## Σ27 (115)[1-10] symmetric tilt grain boundary in bcc Ta
r2SCAN results
remark: may depend on the cell's size
largest interstitial site radius, taken to the nearest atomic centre rather than the atom's surface: 2.15 Å